NiTi(OH)6 (space group R3) by r²SCAN+U+rVV10 -> highest magnetic moment on any atom 1.71 μ_B, net magnetization 0.00 T, energy change from FM to the most stable non-FM ordering -2 meV per magnetic atom
Tl2Hf(BO3)2 (space group R-3m) by DFT-HSE06 -> total magnetic moment per atom 0.00 μB/atom